{"compound": "Lu1 S3 Sb1", "space_group": "P2_1/m", "method": "r2SCAN+D4", "density [g/cm³]": 5.31, "energy above competing phases [meV/atom]": 48}
{"compound": "Ga1 Te2 Tl1", "space_group": "I4/mcm", "method": "r2SCAN+rVV10", "density [g/cm³]": 7.18, "energy above competing phases [meV/atom]": -75, "cohesive energy [eV/atom]": 3.04}
{"compound": "Bi1 Ti6 Tl1", "space_group": "Pm-3", "method": "r2SCAN meta-GGA", "density [g/cm³]": 7.76, "energy above competing phases [meV/atom]": 4, "cohesive energy [eV/atom]": 4.19, "states at Fermi level [per eV per atom]": 0.76}
{"compound": "F3 Hg1 Na1", "space_group": "Pnma", "method": "rev-vdW-DF2", "density [g/cm³]": 6.13, "energy above competing phases [meV/atom]": 22}
{"compound": "Cu4 Ni3 Zn1", "space_group": "C2/m", "method": "r2SCAN meta-GGA", "density [g/cm³]": 9.20, "energy above competing phases [meV/atom]": 39, "cohesive energy [eV/atom]": 3.90, "states at Fermi level [per eV per atom]": 0.55}
{"compound": "AgInTe2", "space_group": "I-42d", "method": "r2SCAN+rVV10", "density [g/cm³]": 5.92, "energy above competing phases [meV/atom]": -23, "cohesive energy [eV/atom]": 3.01, "experiment": "density = 6.12 g/cm³ (chalcopyrite, X-ray), cohesive energy = 2.68 eV per atom (heat of atomization)"}
{"compound": "AgCuZnSiTe4", "space_group": "I-4", "method": "r2SCAN meta-GGA", "density [g/cm³]": 5.71, "energy above competing phases [meV/atom]": 1, "cohesive energy [eV/atom]": 2.98}
{"compound": "Li6 O7 V2", "space_group": "P-1", "method": "r2SCAN meta-GGA", "density [g/cm³]": 3.18, "energy above competing phases [meV/atom]": 26, "cohesive energy [eV/atom]": 4.98}
{"compound": "Ba1 N2 Th1", "space_group": "P6_3/mmc", "method": "DFT (PBEsol)", "density [g/cm³]": 8.65}
{"compound": "Ca1 Cd1 Se2", "space_group": "P-4m2", "method": "r2SCAN+rVV10", "density [g/cm³]": 4.09, "energy above competing phases [meV/atom]": 206, "cohesive energy [eV/atom]": 3.56}
{"compound": "Bi4 Sb3 Te1", "space_group": "R3m", "method": "r2SCAN+rVV10", "density [g/cm³]": 8.60, "energy above competing phases [meV/atom]": 56, "cohesive energy [eV/atom]": 2.62, "states at Fermi level [per eV per atom]": 0.56}
{"compound": "pyrite-type PdSb2", "method": "r2SCAN meta-GGA", "density [g/cm³]": 8.37, "energy above competing phases [meV/atom]": -41, "cohesive energy [eV/atom]": 3.41, "states at Fermi level [per eV per atom]": 0.29, "experiment": "density = 8.625 g/cm³ (pyrite, 298 K)"}
{"compound": "Chevrel phase LiMo6Se8", "space_group": "R-3", "method": "r2SCAN meta-GGA", "density [g/cm³]": 6.43, "energy above competing phases [meV/atom]": 25, "cohesive energy [eV/atom]": 4.40, "states at Fermi level [per eV per atom]": 0.59}
{"compound": "Pb4 Rb1 Rh1", "space_group": "I4/mcm", "method": "r2SCAN meta-GGA", "density [g/cm³]": 8.54, "energy above competing phases [meV/atom]": 6, "cohesive energy [eV/atom]": 3.12, "states at Fermi level [per eV per atom]": 0.20}
{"compound": "ordered Mg0.25Hg0.75Te", "space_group": "P-43m", "method": "r2SCAN+rVV10", "density [g/cm³]": 6.86, "energy above competing phases [meV/atom]": 13, "cohesive energy [eV/atom]": 2.10}
{"compound": "Au1 Hg1 S1", "space_group": "C2/m", "method": "r2SCAN meta-GGA", "density [g/cm³]": 9.55, "energy above competing phases [meV/atom]": -11}
{"compound": "Bi2 Ca2 Se5", "space_group": "P-3m1", "method": "vdW-DF-cx", "density [g/cm³]": 6.05, "energy above competing phases [meV/atom]": 16}
{"compound": "Hf1 Pt8", "space_group": "I4/mmm", "method": "r2SCAN+rVV10", "density [g/cm³]": 20.76, "energy above competing phases [meV/atom]": -35, "cohesive energy [eV/atom]": 6.75, "states at Fermi level [per eV per atom]": 0.92}
{"compound": "SrCd2Sb2", "space_group": "P-3m1", "method": "r2SCAN+rVV10", "density [g/cm³]": 6.11, "energy above competing phases [meV/atom]": -60, "cohesive energy [eV/atom]": 2.68}
{"compound": "Bi2 Mg1 O6 Sn1", "space_group": "P2_1/c", "method": "r2SCAN+rVV10", "density [g/cm³]": 8.63, "energy above competing phases [meV/atom]": 29, "cohesive energy [eV/atom]": 4.60}
{"compound": "Ge1 Mg2 P4 Pb1", "space_group": "I-4", "method": "r2SCAN meta-GGA", "density [g/cm³]": 3.89, "energy above competing phases [meV/atom]": 102, "cohesive energy [eV/atom]": 3.27}
{"compound": "ordered CdSe0.2S0.8", "space_group": "I-4", "method": "r2SCAN+rVV10", "density [g/cm³]": 4.98, "energy above competing phases [meV/atom]": 4, "cohesive energy [eV/atom]": 2.94}
{"compound": "Mg6Ir", "space_group": "Cmcm", "method": "r2SCAN meta-GGA", "density [g/cm³]": 3.99, "energy above competing phases [meV/atom]": 42, "cohesive energy [eV/atom]": 2.68, "states at Fermi level [per eV per atom]": 0.44}
{"compound": "Cu2 Ge1 Se3 Te1 Zn1", "space_group": "Cm", "method": "r2SCAN meta-GGA", "density [g/cm³]": 5.67, "energy above competing phases [meV/atom]": 29, "cohesive energy [eV/atom]": 3.24}
{"compound": "Ta3 Te2", "space_group": "I4/mmm", "method": "vdW-DF3-opt2", "density [g/cm³]": 11.92, "energy above competing phases [meV/atom]": 4, "states at Fermi level [per eV per atom]": 0.50}
{"compound": "Lu2UO6", "space_group": "Immm", "method": "r2SCAN meta-GGA", "density [g/cm³]": 10.49, "energy above competing phases [meV/atom]": -51, "cohesive energy [eV/atom]": 7.16}
{"compound": "orthorhombic LaCrO3", "method": "r2SCAN meta-GGA", "density [g/cm³]": 6.76, "energy above competing phases [meV/atom]": -128, "cohesive energy [eV/atom]": 6.37, "experiment": "density = 6.65 g/cm³ (theoretical full density)"}
{"compound": "Mn1 O6 Sr2 W1", "space_group": "P2_1/c", "method": "r2SCAN+U", "density [g/cm³]": 6.53, "energy above competing phases [meV/atom]": -43, "experiment": "Mn1 O6 Sr2 W1 (cubic, (NH4)3FeF6 type, Fm-3m): density = 6.59 g/cm³ (calculated from lattice constant)"}
{"compound": "Fe1 O24 P6 V3", "space_group": "R3", "method": "r2SCAN+U", "density [g/cm³]": 3.01, "energy above competing phases [meV/atom]": 38}
{"compound": "F1 O1 Ti1", "space_group": "P4_2/m", "method": "r2SCAN meta-GGA", "density [g/cm³]": 4.02, "energy above competing phases [meV/atom]": 25, "cohesive energy [eV/atom]": 6.16, "experiment": "F1 O1 Ti1 (rutile, P42/mnm): density = 4.22 g/cm³ (X-ray density, X-ray cell)"}
{"compound": "Mg2 O3 Zn1", "space_group": "Immm", "method": "r2SCAN meta-GGA", "density [g/cm³]": 4.75, "energy above competing phases [meV/atom]": 30, "cohesive energy [eV/atom]": 4.73}
{"compound": "Ge1 Hf1 Mn1", "space_group": "Pnma", "method": "r2SCAN meta-GGA", "density [g/cm³]": 10.27, "energy above competing phases [meV/atom]": 9, "cohesive energy [eV/atom]": 5.11, "states at Fermi level [per eV per atom]": 0.26}